Relaxed structures from a DFT study of these cases:
- Hf in place of one Ti atom 0.4 Å below the Si/Ti-terminated TiSi(210) surface; axes b < c < a
- Hf in place of one Ti atom 0.8 Å below the Si/Ti-terminated TiSi(210) surface; axes b < c < a
- Hf in place of one Ti atom 3.1 Å below the Si/Ti-terminated TiSi(210) surface; axes b < c < a
- Hf in place of one Ti atom 5.1 Å below the Si/Ti-terminated TiSi(210) surface; axes b < c < a

They can include metastable forms, forms that only their symmetry keeps from distorting, and reference structures, such as a clean host or a free molecule. Many lattices were held, and may come from another functional. Learned potentials proposed many of the starting structures, and made any amorphous part.

A slab (1 Hf, 40 Si and 39 Ti atoms), relaxed in rev-vdW-DF2 with the first 24 atoms held:
80
Lattice="10.9641 0 0 -4.5495 8.8918 0 0 0 24" pbc="T T F"
Si 2.249 3.132 5.5
Si 7.063 4.437 5.5
Si -0.026 7.578 5.5
Si 4.788 8.883 5.5
Ti 0.701 1.08 5.642
Ti 4.493 4.382 5.642
Ti -1.574 5.526 5.642
Ti 2.218 8.828 5.642
Ti 3.853 1.25 6.136
Ti 8.75 2.393 6.136
Ti 1.578 5.696 6.136
Ti 6.475 6.839 6.136
Si 6.18 2.338 6.278
Si 0.03 3.644 6.278
Si 3.905 6.785 6.278
Si -2.245 8.089 6.278
Si -0.157 1.901 7.926
Si 4.657 3.206 7.926
Si -2.432 6.347 7.926
Si 2.382 7.652 7.926
Ti 2.087 3.151 8.068
Ti 6.984 4.295 8.068
Ti -0.188 7.597 8.068
Ti 4.709 8.741 8.068
Ti 1.445 0.032 8.579
Ti 6.353 1.152 8.578
Ti -0.83 4.478 8.577
Ti 4.079 5.598 8.577
Si 3.772 1.114 8.698
Si 8.594 2.407 8.699
Si 1.498 5.56 8.696
Si 6.319 6.854 8.7
Si 8.41 0.679 10.366
Si 2.265 1.978 10.367
Si 6.136 5.124 10.365
Si -0.011 6.425 10.364
Ti -0.311 1.919 10.497
Ti 4.586 3.067 10.493
Ti -2.586 6.366 10.495
Ti 2.31 7.513 10.495
Ti 7.751 3.241 10.973
Ti 1.684 4.391 10.97
Ti 5.477 7.687 10.977
Ti -0.591 8.837 10.974
Si -0.885 4.325 11.142
Si 3.924 5.641 11.146
Si -3.16 8.77 11.147
Si 6.198 1.197 11.15
Si -0.134 0.772 12.763
Si 3.758 3.88 12.758
Si -2.411 5.218 12.755
Si 1.482 8.327 12.76
Ti 8.249 0.716 12.96
Ti 2.201 1.822 12.959
Ti 5.972 5.163 12.956
Ti -0.075 6.266 12.954
Ti -0.726 3.162 13.442
Ti 3.074 6.45 13.444
Ti 5.346 1.999 13.461
Si 7.644 3.156 13.539
Si 1.554 4.357 13.536
Ti -3.004 7.603 13.45
Si 5.368 7.603 13.547
Si -0.725 8.789 13.54
Ti -0.19 0.637 15.274
Ti 3.626 3.933 15.267
Ti -2.461 5.076 15.26
Ti 1.346 8.362 15.27
Si 1.303 2.768 15.414
Si 6.215 3.932 15.429
Si -0.94 7.141 15.431
Si 3.928 8.372 15.443
Ti 7.922 1.923 15.686
Ti 0.703 5.281 15.694
Ti 5.604 6.351 15.688
Hf 2.978 0.84 15.817
Si -0.908 3.208 16.124
Si 2.993 6.29 16.12
Si -3.204 7.592 16.133
Si 5.355 1.861 16.165

A slab (1 Hf, 40 Si and 39 Ti atoms), relaxed in rev-vdW-DF2 with the first 24 atoms held:
80
Lattice="10.9641 0 0 -4.5495 8.8918 0 0 0 24" pbc="T T F"
Si 2.249 3.132 5.5
Si 7.063 4.437 5.5
Si -0.026 7.578 5.5
Si 4.788 8.883 5.5
Ti 0.701 1.08 5.642
Ti 4.493 4.382 5.642
Ti -1.574 5.526 5.642
Ti 2.218 8.828 5.642
Ti 3.853 1.25 6.136
Ti 8.75 2.393 6.136
Ti 1.578 5.696 6.136
Ti 6.475 6.839 6.136
Si 6.18 2.338 6.278
Si 0.03 3.644 6.278
Si 3.905 6.785 6.278
Si -2.245 8.089 6.278
Si -0.157 1.901 7.926
Si 4.657 3.206 7.926
Si -2.432 6.347 7.926
Si 2.382 7.652 7.926
Ti 2.087 3.151 8.068
Ti 6.984 4.295 8.068
Ti -0.188 7.597 8.068
Ti 4.709 8.741 8.068
Ti 1.445 0.032 8.578
Ti 6.354 1.152 8.576
Ti -0.83 4.478 8.577
Ti 4.08 5.598 8.577
Si 3.772 1.113 8.697
Si 8.594 2.408 8.7
Si 1.497 5.56 8.696
Si 6.319 6.854 8.701
Si 8.411 0.678 10.365
Si 2.264 1.978 10.367
Si 6.136 5.125 10.37
Si -0.011 6.425 10.365
Ti -0.312 1.919 10.497
Ti 4.588 3.066 10.488
Ti -2.587 6.365 10.496
Ti 2.31 7.514 10.493
Ti 7.752 3.24 10.978
Ti 1.683 4.392 10.969
Ti 5.477 7.687 10.977
Ti -0.591 8.838 10.974
Si 6.2 1.196 11.146
Si -0.885 4.325 11.143
Si 3.924 5.645 11.147
Si -3.159 8.771 11.144
Si 3.75 3.876 12.739
Si -0.134 0.768 12.759
Si -2.41 5.218 12.757
Si 1.482 8.329 12.757
Ti 8.249 0.718 12.958
Ti 2.199 1.818 12.961
Ti 5.97 5.157 12.974
Ti -0.077 6.271 12.955
Ti 5.357 2.006 13.449
Ti -0.729 3.155 13.444
Ti -2.996 7.607 13.442
Si 7.649 3.16 13.55
Si 1.537 4.348 13.536
Ti 3.069 6.45 13.454
Si 5.371 7.599 13.547
Si -0.719 8.798 13.546
Ti -0.188 0.633 15.268
Hf 3.633 3.929 15.344
Ti -2.43 5.098 15.265
Ti 1.355 8.373 15.266
Si -0.926 7.188 15.44
Si 3.936 8.38 15.433
Si 1.298 2.705 15.456
Si 6.279 3.937 15.496
Ti 2.984 0.835 15.703
Ti 7.92 1.914 15.694
Ti 0.696 5.279 15.696
Ti 5.634 6.375 15.705
Si 5.314 1.821 16.138
Si -0.909 3.201 16.126
Si -3.165 7.647 16.11
Si 2.969 6.359 16.167

A slab (1 Hf, 40 Si and 39 Ti atoms), relaxed in rev-vdW-DF2 with the first 24 atoms held:
80
Lattice="10.9641 0 0 -4.5495 8.8918 0 0 0 24" pbc="T T F"
Si 2.249 3.132 5.5
Si 7.063 4.437 5.5
Si -0.026 7.578 5.5
Si 4.788 8.883 5.5
Ti 0.701 1.08 5.642
Ti 4.493 4.382 5.642
Ti -1.574 5.526 5.642
Ti 2.218 8.828 5.642
Ti 3.853 1.25 6.136
Ti 8.75 2.393 6.136
Ti 1.578 5.696 6.136
Ti 6.475 6.839 6.136
Si 6.18 2.338 6.278
Si 0.03 3.644 6.278
Si 3.905 6.785 6.278
Si -2.245 8.089 6.278
Si -0.157 1.901 7.926
Si 4.657 3.206 7.926
Si -2.432 6.347 7.926
Si 2.382 7.652 7.926
Ti 2.087 3.151 8.068
Ti 6.984 4.295 8.068
Ti -0.188 7.597 8.068
Ti 4.709 8.741 8.068
Ti 1.444 0.031 8.579
Ti 6.352 1.153 8.568
Ti -0.828 4.478 8.58
Ti 4.081 5.599 8.58
Si 3.771 1.114 8.697
Si 8.593 2.415 8.699
Si 1.499 5.559 8.699
Si 6.32 6.855 8.706
Si 8.404 0.673 10.329
Si 2.264 1.98 10.367
Si 6.139 5.124 10.373
Si -0.01 6.421 10.368
Ti -0.314 1.91 10.506
Ti 4.582 3.073 10.494
Ti -2.582 6.362 10.498
Ti 2.309 7.51 10.492
Ti 7.75 3.24 10.99
Ti 1.69 4.393 10.978
Ti 5.485 7.692 10.992
Ti -0.596 8.834 10.972
Si 6.182 1.195 11.132
Si -0.882 4.32 11.149
Si -3.148 8.765 11.143
Si 3.929 5.649 11.153
Si 1.445 8.301 12.746
Si -0.067 0.773 12.782
Si 3.77 3.893 12.766
Si -2.4 5.227 12.766
Hf 8.257 0.722 12.987
Ti 2.23 1.833 12.961
Ti 5.983 5.169 12.973
Ti -0.075 6.26 12.965
Ti 5.355 2.011 13.45
Ti -0.712 3.166 13.454
Ti 3.087 6.459 13.461
Ti -2.974 7.607 13.453
Si 7.641 3.212 13.591
Si 1.566 4.353 13.55
Si 5.412 7.587 13.581
Si -0.718 8.799 13.553
Ti -0.168 0.652 15.291
Ti 3.632 3.93 15.277
Ti -2.447 5.107 15.285
Ti 1.366 8.379 15.268
Si 1.349 2.741 15.451
Si 6.212 3.944 15.478
Si -0.922 7.189 15.455
Si 3.955 8.379 15.521
Ti 2.988 0.845 15.701
Ti 7.909 1.941 15.741
Ti 0.713 5.289 15.698
Ti 5.642 6.371 15.738
Si 5.283 1.851 16.126
Si -0.885 3.216 16.128
Si 3.008 6.291 16.132
Si -3.157 7.655 16.128

A slab (1 Hf, 40 Si and 39 Ti atoms), relaxed in rev-vdW-DF2 with the first 24 atoms held:
80
Lattice="10.9641 0 0 -4.5495 8.8918 0 0 0 24" pbc="T T F"
Si 2.249 3.132 5.5
Si 7.063 4.437 5.5
Si -0.026 7.578 5.5
Si 4.788 8.883 5.5
Ti 0.701 1.08 5.642
Ti 4.493 4.382 5.642
Ti -1.574 5.526 5.642
Ti 2.218 8.828 5.642
Ti 3.853 1.25 6.136
Ti 8.75 2.393 6.136
Ti 1.578 5.696 6.136
Ti 6.475 6.839 6.136
Si 6.18 2.338 6.278
Si 0.03 3.644 6.278
Si 3.905 6.785 6.278
Si -2.245 8.089 6.278
Si -0.157 1.901 7.926
Si 4.657 3.206 7.926
Si -2.432 6.347 7.926
Si 2.382 7.652 7.926
Ti 2.087 3.151 8.068
Ti 6.984 4.295 8.068
Ti -0.188 7.597 8.068
Ti 4.709 8.741 8.068
Ti 1.438 0.025 8.591
Ti 6.345 1.156 8.577
Ti -0.83 4.479 8.579
Ti 4.072 5.593 8.573
Si 3.766 1.112 8.697
Si 8.591 2.421 8.693
Si 1.494 5.559 8.701
Si 6.319 6.831 8.664
Si 8.368 0.728 10.354
Si 2.263 1.989 10.371
Si 6.133 5.1 10.364
Si -0.015 6.428 10.372
Ti -0.315 1.929 10.51
Ti 4.579 3.06 10.499
Ti -2.593 6.375 10.499
Ti 2.305 7.517 10.5
Ti 7.748 3.249 10.981
Ti 1.664 4.385 10.982
Hf 5.463 7.7 10.99
Ti -0.577 8.843 10.977
Si 3.888 5.6 11.142
Si 6.189 1.208 11.159
Si -0.895 4.332 11.151
Si -3.114 8.797 11.175
Si -0.122 0.8 12.8
Si 3.757 3.878 12.774
Si -2.416 5.232 12.768
Si 1.487 8.332 12.771
Ti 8.251 0.73 12.978
Ti 2.209 1.836 12.977
Ti 5.964 5.176 12.975
Ti -0.076 6.274 12.968
Ti 5.348 2.007 13.459
Ti -0.731 3.179 13.458
Ti 3.083 6.455 13.454
Ti -2.998 7.616 13.464
Si 7.641 3.171 13.556
Si 1.552 4.358 13.556
Si 5.378 7.623 13.628
Si -0.718 8.801 13.554
Ti -0.188 0.663 15.309
Ti 3.618 3.933 15.282
Ti -2.464 5.102 15.279
Ti 1.344 8.376 15.281
Si 1.333 2.75 15.464
Si 6.202 3.936 15.453
Si -0.944 7.192 15.455
Si 3.926 8.388 15.487
Ti 2.968 0.846 15.699
Ti 7.894 1.933 15.706
Ti 0.692 5.295 15.7
Ti 5.618 6.366 15.747
Si 5.268 1.851 16.126
Si -0.909 3.216 16.128
Si 2.99 6.296 16.131
Si -3.182 7.656 16.136
